Computed values

* Sr₄RhTaO₈ [Cmmm, no. 65], Hᵢ center: DFT-HSE06 E(+1/0) - E_VBM 2.43 eV, E_CBM - E(+1/0) 1.07 eV, E(0/-1) - E_VBM 2.50 eV, E_CBM - E(0/-1) 1.00 eV